Compound & System & Theory & Remark & Result \\
\hline
decomposition of surface-bound H$_{2}$O to surface-bound OH and H on Mo(110) with 5.3 coadsorbed Cl atoms per nm² & slab cell with a surface area of 1.12 nm² & r2SCAN+rVV10//rev-vdW-DF2 & the same calculation in rev-vdW-DF2 missed its lab check on clean surfaces' barriers; any barrier to entering the layer is left out & E$_{TS}$ relative to the gas-phase reactant 0.07 eV \\
reaction Ru(C6H6)(chd)* → Ru(C6H6)* + chd* on Ru(10-15) precovered with 5.9 NH per nm² & 1.69 nm² cell, chd: 1,3-cyclohexadiene & optB88-vdW//rev-vdW-DF2 & the same calculation in rev-vdW-DF2 missed its lab check on clean surfaces' barriers; the barrier may be far too high, as the path may not begin at the reactant's lowest pose; the layer rearranges into a higher form than its reference, and a lower one may exist; the search may have missed a lower arrangement of the layer; DFT didn't follow the whole path & E$_{TS}$ relative to the gas-phase reactant -1.01 eV \\
decomposition of adsorbed Ir(Me-amd)(CO)$_{2}$ into Ir(CH$_{3}$NC(CH$_{3}$)NCH$_{2}$)(CO)$_{2}$* plus H* on iridium ((111) facet) preloaded with 5.6 NH per square nanometre & 1.61 nm² cell, Me-amd: N,N'-dimethylacetamidinate & RPBE//rev-vdW-DF2 & the layer has a lower arrangement that the search missed; the layer rearranges into a higher form than its reference, and a lower one may exist; the search may have missed a lower arrangement of the layer & E$_{TS}$ relative to the gas-phase reactant 1.54 eV; change in transition-state energy from the clean surface, with both energies relative to the gas 1.73 eV \\
reaction Rh(C2H4)2(acac)* → Rh(C2H4)2* + acac* on Rh(111) precovered with 10.2 O per nm² & 1.57 nm² cell, acac: acetylacetonate & rev-vdW-DF2 & this method missed its lab check on clean surfaces' barriers & E$_{TS}$ relative to the gas-phase reactant 0.23 eV \\